DFT results

According to r²SCAN, Na₃Br₃(ClO₂)₂ in C2/m (gap: HSE06, wavelength: 589, thickness: 500) has a computed Kane parameter E_p for the transition across the lowest direct bandgap of 0.19 eV. At the r²SCAN level, LaCdAsO in P4/nmm shows a computed Kane parameter E_p for the transition across the lowest direct bandgap of 4.59 eV and a computed energy of the absorption threshold above the fundamental gap of 0.07 eV. According to r²SCAN, CsTaMoO₆ in Ima2 has a computed Kane parameter E_p for the transition across the lowest direct bandgap of 0.01 eV. According to r2SCAN+rVV10, LiAlSn₂As₄ in I4̄ (gap: G0W0, wavelength: 589, thickness: 100) has a computed Kane parameter E_p for the transition across the lowest direct bandgap of 5.30 eV. At the r2SCAN+rVV10 level, GeS in C2/m shows a computed Kane parameter E_p for the transition across the lowest direct bandgap of 0.23 eV. According to r2SCAN+rVV10, SrInPO4 in Pnma has a computed Kane parameter E_p for the transition across the lowest direct bandgap of 2.90 eV. At the r2SCAN+rVV10 level, Si₃Cl₄F₆ in P1̄ shows a computed Kane parameter E_p for the transition across the lowest direct bandgap of 3.53 eV. According to r²SCAN, KMoO2(AsO4) in Fddd has a computed Kane parameter E_p for the transition across the lowest direct bandgap of 0.00 eV. According to r²SCAN, YSeF in P6₃/mmc has a computed Kane parameter E_p for the transition across the lowest direct bandgap of 2.11 eV. According to r2SCAN+rVV10, Cs₃TaSe₄ in Pnma has a computed Kane parameter E_p for the transition across the lowest direct bandgap of 0.00 eV. At the r2SCAN+rVV10 level, RbNbO₂Cl₂ in P2₁/m (gap: HSE06, wavelength: 589, thickness: 500) shows a computed Kane parameter E_p for the transition across the lowest direct bandgap of 0.01 eV. At the r2SCAN+rVV10 level, CsZn₂AsH₂ in P3̄m1 shows a computed Kane parameter E_p for the transition across the lowest direct bandgap of 10.24 eV and a computed energy of the absorption threshold above the fundamental gap of 0.25 eV. According to r²SCAN, cubic GeTe in Fm3̄m has a computed Kane parameter E_p for the transition across the lowest direct bandgap of 13.12 eV and a computed energy of the absorption threshold above the fundamental gap of 0.01 eV. At the r2SCAN+rVV10 level, CuGa₂Se₃I in Cm shows a computed Kane parameter E_p for the transition across the lowest direct bandgap of 0.92 eV. At the r²SCAN level, In₃AsSe₃ in Amm2 (gap: HSE06, wavelength: 589, thickness: 500) shows a computed Kane parameter E_p for the transition across the lowest direct bandgap of 0.55 eV. According to r²SCAN, SnP₂Se₆ in R3 has a computed Kane parameter E_p for the transition across the lowest direct bandgap of 0.25 eV.